Simulation summary

With HSE06+D3(BJ)//r2SCAN+rVV10, we obtain for an isolated Au adatom on the bare InP(110) surface (adsorbed without reacting with the surface) (remark: the same calculation in r2SCAN+rVV10 missed its lab check) an E_bind vs. free atom (> 0 if bound) of 2.36 eV.
With r2SCAN+rVV10, we obtain for a single Ta adatom on Rh(111) (unreacted with the surface) (remark: this method missed its lab check; the slab's magnetism may be an artefact) an E_bind vs. free atom (> 0 if bound) of 8.09 eV.
Calculations on one tin atom adsorbed on a 1T-phase SnS2 monolayer (adsorbed without reacting with the surface) with HSE06+D3(BJ)//r2SCAN+rVV10 (remark: the same calculation in r2SCAN+rVV10 missed its lab check) yield an E_bind vs. free atom (> 0 if bound) of 2.30 eV.
Calculations on a single Mn adatom on bare MgO(100) (unreacted with the surface) with HSE06+D3(BJ)//r2SCAN+rVV10 (remark: the same calculation in r2SCAN+rVV10 missed its lab check) yield an E_bind vs. free atom (> 0 if bound) of 0.89 eV.